Computed values

formula & space group & theory & Re(ε) at 633 nm & imaginary part of the dielectric function at 633 nm \\
\hline
CaTaNbIr$_2$ & I-4m2 & r²SCAN & 5.3 & 13 \\
Ag$_4$Zn$_3$Al & P4/mmm & r²SCAN & -12 & 18 \\
HfNb$_2$Mo$_8$ & C2/m & r²SCAN & -1.9 & 28 \\
TiFeGe & I4/mmm & r²SCAN & 2.2 & 20 \\
Y$_2$NiRh$_3$ & R-3m & r²SCAN & -5.2 & 21 \\
CaAuSn & Imm2 & r²SCAN & 7.6 & 19 \\
HfZr5N3 & Cmmm & r²SCAN & 2.7 & 14 \\
Sr2PdPtIn4 & Amm2 & r²SCAN & -1.4 & 15 \\
Ca$_2$Rh$_5$AlP$_2$ & P4/mbm & r²SCAN & 1.2 & 17 \\
ZrNiAuIn & F-43m & r²SCAN & 4.6 & 13 \\
Ca$_6$Ni$_2$Sn & Immm & r²SCAN & -1.1 & 14 \\
Nb$_2$VRu$_9$ & P4/mmm & r²SCAN & -5.4 & 35 \\